First-principles data

crystal & space group & case & functional & calculated bandgap [eV] \\
\hline
W$_2$NbTa & No. 10 & -3% [100] uniaxial strain & revPBE & 0.00 \\